DFT results

Formula, Symmetry, Functional, E_form [eV/atom]
orthorhombic Ta3W5, Cmmm, hybrid DFT (HSE06), -0.09